DFT results

Formula  System  Method  Remark  off-normal angle of the HfBr(OH)4 trajectory as it gets clear of the surface [degrees]  Lateral kinetic energy of HfBr(OH)4 as it clears the surface [eV]  Rovibrational kinetic energy of HfBr(OH)4 as it clears the surface [eV]  Slab kinetic energy as HfBr(OH)4 clears the surface [eV]  Δr_max of the slab atoms as the ejected HfBr(OH)4 comes clear [Å]
amorphous HfO2 surface with 6.7 nm⁻² OH, modified by OH→Br replacement at 0.8 nm⁻²  recoil ejection of HfBr from the surface, 1.19 nm² cell, 0 K, one simulation of a 15.79 eV kick along the outward normal to the whole HfBr unit, which is anchored by 6 Hf-O bonds and whose Hf sits 2.37 Å below the top atom  r²SCAN molecular dynamics  may be off, as the trajectory didn't conserve energy well; a learned potential made the glass  10  0.10  1.44  0.98  0.93